Computed values

compound  symmetry  system  method  remark  result
F_O defect in a-In-Ga-Zn-O with a cation ratio of In:Ga:Zn = 2:1:1  -  at an O site originally bonded to Ga at 1.87 Å, In at 2.05 Å, In at 2.14 Å, Fermi level at the conduction band minimum, against ½F2 and ½O2  HISS  a learned potential made the glass; not checked against measurements; one site in one model; includes a lasting rearrangement of the glass  formation energy (charge -1) 0.26 eV
HfSiO4 glass  -  reaction Si-O + H2O → Si-OH + H-O of one molecule with one Si-O bond, at one 1.62 Å bond picked as typical, with the attacked Si bonded to 4 O, and the leaving O to 2 Si at an angle of 133° to the bond  r2SCAN+rVV10  not checked against measurements; a learned potential made the glass; the search is unsure in glasses with a metal  energy of the molecule beside the bond before it reacts (relative to the free gas and the empty glass) -0.46 eV
N on O's site in amorphous InGaZnO4  -  at an O site originally bonded to Zn at 1.96 Å, In at 2.03 Å, In at 2.08 Å, Fermi level at the conduction band minimum, against ½N2 and ½O2  DFT-HSE06  a learned potential made the glass; not checked against measurements, and a related check on crystals missed; a single hole may be bound too weakly; one site in one model  formation energy (charge 0) 4.37 eV
bare m-HfO2(-111) surface  -  ligand transfer O* + CCl4 → O-CCl3* + Cl*, which hands Cl to a top Hf atom (originally bonded to 6 O), 1.31 nm² cell  RPBE//r2SCAN+rVV10  not checked against measurements; a lower path may exist; the ligand ends on another atom; the saddle may be that of another motion  activation barrier (from the adsorbed state) 1.33 eV; transition-state energy (relative to the separated reactants) 1.72 eV; reverse barrier 3.04 eV; overall barrier (largest rise from any state to a later one) 1.72 eV
solution-phase equilibrium [Cu(NH3)(H2O)2]⁺ ⇄ [Cu(NH3)(OH)] + H⁺ + H2O (solvent: water)  -  -  LC-ωPBE-D3(BJ)/SMD//B3LYP-D4 with no outer waters and a literature proton hydration energy  the same calculation in ωB97M-V/SMD missed its lab check; the method's mean absolute error on like measurements is 4.1 log units  pKa at 25 °C 8.0
AlN(10-10), with one NH2 on each top Al and one H on each top N  -  reaction N-H* + BCl3 → N-BCl2* + HCl (first ligand exchange), 0.93 nm² cell  RPBE//r2SCAN+rVV10  r2SCAN+rVV10 missed its lab check on barriers; a lower path may exist  activation barrier (from the adsorbed state) 0.23 eV; transition-state energy (relative to the separated reactants) -0.13 eV; reverse barrier (from an intermediate) 0.24 eV; overall barrier (largest rise from any state to a later one, desorption included) 0.46 eV
amorphous Al2O3 with a surface fluorine density of 7.2 nm⁻²  -  Cl atom (bonded to Al, and to Al of the surface) of intact adsorbed AlCl3, coverage 0.90 per nm²  r2SCAN on r2SCAN+rVV10 geometries  one small patch, and a learned potential made the glass; the surface is metastable, as it has a lower form; a bond of the surface opens  Bader charge of Cl (ground state) -0.81 e; Bader charge of Cl (with the core hole, counting its charge) -0.01 e; adsorbate's gain of Bader electrons with the core hole (which overstates the charge transfer) 0.11
organosilicate glass (SiCOH) with CH3/Si = 1 (Si22C22O33H66 model)  -  one He atom, at one cell's bottleneck, centred 1.73 Å from the nearest atom of the undisturbed glass, closest contact He to H 2.23 Å  r2SCAN+rVV10  the glass is a bond-switching model  length of the hop over the barrier 4.9 Å; largest net move of an atom of the glass in the hop over the barrier 0.3 Å; barrier of that single hop from its shallower side (at coarser settings) 0.08 eV; barrier of that single hop from its deeper side (at coarser settings) 0.09 eV
S vacancy filled by CH3 in a freestanding 2H-MoS2 monolayer  -  -  rev-vdW-DF2  the same atoms are lower as another defect; not checked against measurements  formation energy when neutral (from graphite, H2 gas and α-S) 3.11 eV
AlRu  Pm-3m  free-standing [111] nanowire (d = 0.44 nm), 6 atoms per repeat, as Al3Ru3  PBEsol on rescaled r2SCAN geometries  -  largest atomic magnetic moment 0.63 μB; lowest atomic magnetic moment (negative if opposed to the largest) -0.02 μB; net sum of the atomic magnetic moments (per 6-atom cell) 1.83 μB
H2O on CH3-terminated Si(111), all top-layer Si dangling bonds capped by CH3  -  coverage 0.87 per nm², intact  RPA@PBEsol//r2SCAN+rVV10  not checked against measurements  adsorption energy (negative if bound) -0.07 eV
AlN (wurtzite), Li content 8.33% and Ti content 16.7% of cation sites  -  stress-free, one quasi-random Al36Ti8Li4N48 cell, single domain  r2SCAN+rVV10  not checked against measurements  piezoelectric constant e33 1.98 C/m²; piezoelectric constant e31 -0.53 C/m²; piezoelectric constant e15 -0.22 C/m²; piezoelectric constant e31,f of a clamped film -1.42 C/m²
Al3Sc  Pm-3m  Ru diffusing by the vacancy mechanism, on Al's site, paired with a vacancy of Al  DFT-r2SCAN  this method missed its lab check  activation energy of diffusion at a fixed vacancy concentration 2.05 eV
(0001) surface of β-Si3N4 covered by 6.0 NH2 and 6.0 NH per nm²  -  reaction N-H* + SiH2(NEt2)2 → N-SiH2(NEt2)* + HNEt2 (first ligand exchange), 1.50 nm² cell  transition-state theory on HSE06-D3(BJ)//r2SCAN+rVV10  r2SCAN+rVV10 missed its lab check on barriers  log10 of the rate constant of crossing the barrier in s⁻¹ (from the adsorbed state, 100 °C) -2.7; log10 of the rate constant of crossing the barrier in s⁻¹ (from the adsorbed state, 200 °C) 0.3; log10 of the rate constant of crossing the barrier in s⁻¹ (from the adsorbed state, 300 °C) 2.3; log10 of the rate constant of crossing the barrier in s⁻¹ (from the adsorbed state, 400 °C) 3.7
interstitial H near the interface of Al2O3 on As-terminated In0.5Ga0.5As(001)  -  9.2 Å into the In0.5Ga0.5As from interface 1, the upper As-terminated (001) face of In0.5Ga0.5As against Al2O3, bonded to 1 As + 1 In at charge +1, bonded to 1 Ga at charge -1  DFT-HSE06  one site in one model; one charge is only metastable; its depth differs with its charge; this method missed its lab check; includes rebonding  mass-weighted displacement ΔQ between the charge states (+1/-1) 12.1 amu^½ Å
isolated He⁰–Zn⁰ atom pair  -  lowest electronic state found, relative to the separate atoms  scalar-relativistic PBE0  not checked against measurements  interaction energy (0.25 Å apart) 791.3 eV; interaction energy (0.3 Å apart) 511.3 eV; interaction energy (0.35 Å apart) 345.8 eV; interaction energy (0.4 Å apart) 243.7 eV; interaction energy (0.45 Å apart) 178.1 eV; interaction energy (0.5 Å apart) 133.9 eV
adsorbed O on the (2×1)-reconstructed Ge(100) surface with each dimer atom capped by one H  -  coverage 0.78 per nm²  r2SCAN+rVV10  at best metastable, as a reacted form is lower in r2SCAN+rVV10; a bond of the surface opens  deformation energy of the surface 1.00 eV; interaction energy of the deformed adsorbate and surface -6.31 eV; nonlocal dispersion term of the adsorption energy -0.06 eV; zero-point energy change on adsorption 0.08 eV; highest harmonic wavenumber of the adsorbate 793 cm-1
Ga segregated at the Σ5 (310)[001] symmetric tilt grain boundary in fcc Ag  -  substituting on the most open Ag site, one solute atom per 1.07 nm²  DFT-r2SCAN  this method missed its lab check  segregation energy from a substitutional site in bulk Ag (negative if bound) 0.18 eV
Ta2O5 glass  -  reaction Ta-O + NH3 → Ta-NH2 + H-O of one molecule with one Ta-O bond, at one 2.02 Å bond picked as typical, with the attacked Ta bonded to 6 O, and the leaving O to 2 Ta at an angle of 167° to the bond  r2SCAN+rVV10  a learned potential made the glass; other bonds change too; the attacked bond doesn't fully break  zero-point correction to the reaction energy (from the free gas and the empty glass) 0.11 eV
the reaction Ti(CH3CH(CH3)O)2* → Ti(CH3CH(CH3)O)* + CH3CH(CH3)O* on Al-terminated γ-TiAl(110)  -  -  RPBE//rev-vdW-DF2  may include the slab's own magnetism  activation barrier from the adsorbed reactant 1.17 eV
Si-rich hydrogenated amorphous silicon nitride (a-SiN:H, 13 at.% H, Si52N56H16 supercell)  -  reaction Si-Si + H2O → Si-OH + H-Si of one molecule with one Si-Si bond, at one 2.34 Å bond picked as typical, with the attacked Si bonded to 3 N and 1 Si, and the leaving Si to 2 N and 2 Si at angles of 98°, 118° and 121° to the bond, before the molecule comes  r2SCAN+rVV10  the glass is a bond-switching model  Bader charge of the attacked Si 2.14 e; Bader charge of the leaving Si 1.75 e
bulk SnO2 (P42/mnm) in which Br substitutes for 3.12 mol% of the O (dopant density 1.7×10²¹ cm⁻³)  -  periodic array of neutral dopants, at the undoped r2SCAN lattice, site symmetry m, no spin-orbit coupling  DFT-r2SCAN  not checked against measurements; another form is close in energy, and other methods may prefer it  Fermi level above the conduction band edge 1.539 eV
SiOCH, modeled as methylated amorphous SiO2 with 2.8 Si-CH3 and 1.4 OH per nm²  -  reaction PhPO3H2 → C6H6O3P* + H* (by O-H scission, opening one of the surface's Si-O bonds; PhPO3H2 = phenylphosphonic acid), 1.45 nm² cell  r2SCAN+rVV10  one patch of a glass that a learned potential made; the slab may have a lower form  Bader charge of the reacting Si atom at the transition state 3.21 e; Bader charge of the reacting H atom at the transition state 0.65 e
Au2BaSn2  P4/nmm  r2SCAN structure  PBEsol + Boltzmann transport with a constant mean free path  the same calculation in r2SCAN missed its lab check; so anisotropic that a polycrystal's value can lie far from the mean  apparent carrier density from the size of the mean Hall coefficient at 295 K 2.62 ×10²² cm⁻³; Hall mobility at 295 K per nm of mean free path 1.50 cm²/(V s)